## monoclinic CsLa3Ni8Ge8 (space group #13)
r2SCAN meta-GGA results
net spin moment: 0.00 μ_B/atom

## monoclinic BiTaO4 (space group #15)
r2SCAN meta-GGA results
net spin moment: 0.00 μ_B/atom

## orthorhombic Pt2CuHg2 (space group #65)
DFT-LDA results
net spin moment: 0.00 μ_B/atom

## ScO(IO3) (space group Pnma)
r2SCAN+D4 results
net spin moment: 0.00 μ_B/atom

## Li(AsF5)15(BF4) (space group P3m1)
rev-vdW-DF2 results
net spin moment: 0.00 μ_B/atom

## hexagonal CsTi3SnBi4 (space group #191)
r2SCAN+rVV10 results
remark: the magnetic order is undecided
net spin moment: 0.20 μ_B/atom

## trigonal K2Sn(AsO4)2 (space group #147)
r2SCAN meta-GGA results
net spin moment: 0.00 μ_B/atom

## Ag2WO4 (space group Pnnm)
r2SCAN meta-GGA results
net spin moment: 0.00 μ_B/atom

## monoclinic Ca3Mg5F16 (space group #14)
r2SCAN+rVV10 results
net spin moment: 0.00 μ_B/atom

## orthorhombic La2Se3 (space group #62)
HSE06+D3 results
net spin moment: 0.00 μ_B/atom

## tetragonal Ba2Nd2Zn2H (space group #82)
r2SCAN+rVV10 results
remark: 4f moments left out; the magnetic order is undecided
net spin moment: 0.11 μ_B/atom

## orthorhombic NbVO5 (space group #62)
r2SCAN meta-GGA results
net spin moment: 0.00 μ_B/atom

## rhombohedral NaNbN2 (space group #155)
r2SCAN meta-GGA results
net spin moment: 0.00 μ_B/atom

## Lu4Zr2Nb4GeC8 (space group P2/m)
r2SCAN meta-GGA results
net spin moment: 0.00 μ_B/atom

## BaSr2Ca2Si2N6 (space group C2/c)
r2SCAN meta-GGA results
net spin moment: 0.00 μ_B/atom

## tetragonal Pb8Tc2O11 (space group #126)
r2SCAN meta-GGA results
net spin moment: 0.00 μ_B/atom

## tetragonal Pd2Cu8Be9Pb (space group #129)
r2SCAN meta-GGA results
net spin moment: 0.00 μ_B/atom

## hexagonal PrPt4B (space group #191)
r2SCAN meta-GGA results
remark: 4f moments left out
net spin moment: 0.00 μ_B/atom

## tetragonal TaVO4 (space group #109)
r2SCAN+rVV10 results
net spin moment: 0.33 μ_B/atom

## trigonal Na3Li8CuAl12O24 (space group #164)
HSE06 hybrid DFT results
net spin moment: 0.00 μ_B/atom

## monoclinic Sr3TaF11 (space group #14)
r2SCAN+rVV10 results
net spin moment: 0.00 μ_B/atom

## B2 MnNi (space group Pm-3m)
r2SCAN meta-GGA results
net spin moment: 2.40 μ_B/atom

## Li2V7Si4S16 (space group P1)
r2SCAN+rVV10 results
remark: the magnetic order is undecided
net spin moment: 0.10 μ_B/atom

## Ta13S2 (space group I4/mmm)
r2SCAN meta-GGA results
net spin moment: 0.00 μ_B/atom